Formula & Symmetry & System & Theory & Remark & Result \\
\hline
amorphous InGaZnO4 (cooled at 3 K/ps) & - & Ga atom (bonded to 4 O; 3.24 Å from the defect) at an O vacancy (charge 0; the missing O was bonded to 1 In, 1 Ga and 2 Zn; nearest metals Zn at 1.4 Å, Zn at 1.7 Å, In at 2.3 Å, Ga at 2.7 Å and Ga at 3.1 Å) & HSE06 on r2SCAN geometries & such values missed their lab check; a learned potential made the glass; includes a lasting rearrangement of the glass & quadrupole interaction constant C_Q of the ⁷¹Ga nucleus 3.7 MHz \\
(001) facet of CuCl2 & - & reaction Cu* + 2 Cl* + DME(g) → Cu vacancy + CuCl2(DME)(g) (DME = 1,2-dimethoxyethane) at a top Cu atom (originally bonded to 4 Cl), 1.67 nm² surface cell & r2SCAN+rVV10 & not checked against measurements; a lower magnetic state may exist & overall reaction energy, normalized per atom removed 2.39 eV \\
MgAg2Zn & Fm-3m, no. 225 & monocrystalline with (110) top facet, current flow along [1-10], zero surface specularity & r2SCAN + a Boltzmann size-effect model & not checked against measurements; its bulk resistivity comes from a calculation that missed its lab check & thin-film resistivity at 295 K and 5 nm thickness 11.0 uOhm cm; thin-film resistivity at 295 K and 10 nm thickness 8.17 uOhm cm; thin-film resistivity at 295 K and 20 nm thickness 6.49 uOhm cm \\
ligand redistribution RhCl(CO)2(g) + BH3(g) → RhH(CO)2(g) + BH2Cl(g) & - & - & ωB97X-D3(BJ) & - & ΔSr(T = 298 K, P = 1 bar) 22.5 J/(mol K); ZPE contribution to the enthalpy of reaction -0.4 kJ mol⁻¹ \\
bare rutile TiO2(110) & - & C atom (in C3H9Si; bonded to 3 H and Si; C-Si 1.87 Å) of the adsorbed product of the step SiMe3(NMe2) → SiMe3* + NMe2*, coverage 0.87 per nm² & PBEsol ΔSCF on r2SCAN+rVV10 geometries & not checked against measurements; the product may have lower forms & C 1s CLS (reference: C bonded to 3 H and 1 Si in gaseous TMSDMA) -0.01 eV \\
two-atom system of uncharged Y and Tl in free space & - & lowest-energy state found, classical scattering from the repulsive branch, as a function of c.m. collision energy & scalar-relativistic r2SCAN & not checked against measurements & diffusion cross-section Q⁽¹⁾ at E = 100 eV 5.64 Å²; diffusion cross-section Q⁽¹⁾ at E = 300 eV 3.56 Å²; diffusion cross-section Q⁽¹⁾ at E = 1000 eV 2.04 Å²; diffusion cross-section Q⁽¹⁾ at E = 3000 eV 1.12 Å² \\
polar orthorhombic (Pca21) ZrO2 with Gd on 3.12% of the cation sites, Ga on 3.12% of the cation sites and compensating vacancies on 1.56% of the O sites & - & stress-free, one quasi-random Zr30GdGaO63 cell & HSE06 & - & orientationally averaged static dielectric constant, clamped cell 26.0; static k value along the long a-axis at fixed strain 21.2; static relative permittivity εr along the b axis at constant strain 26.9; ε33^S (static, polar axis c) 29.9 \\
two-atom system of uncharged Ar and Nb in free space & - & lowest state found, positive when the dipole vector (− to +) points toward Nb & scalar-relativistic r2SCAN & - & electric dipole moment μ(r = 2 Å) -1.36 D; electric dipole moment μ(r = 2.2 Å) -1.51 D; electric dipole moment μ(r = 2.4 Å) -1.55 D; electric dipole moment μ(r = 2.6 Å) -1.49 D; electric dipole moment μ(r = 2.8 Å) -1.33 D \\